First-principles data

When the [ZnF₃(H₂O)₂]⁻ anion in water (TBPY-5 geometry, singlet spin state) is calculated with B3LYP-D4/C-PCM with no outer waters, the shortest Zn–F bond length is 1.927 angstrom, the greatest distance from Zn to a bonded F atom is 1.933 angstrom and the Zn–O(water) bond distance is 2.268 angstrom.